* D03 Mn3Ga (space group Fm-3m): PBEsol+DMFT (remark: not the ground state) maximum dynamically screened moment of a d shell in the paramagnetic state 3.031 μ_B, maximum equal-time d-shell moment 3.333 μ_B
* FeB-type MnB (space group Pnma), +0.75% uniaxial strain along [010]: r²SCAN magnetic moment 1.0 Bohr magnetons per atom [measured: unstrained MnB (Pnma): saturation moment per atom 0.96 μB]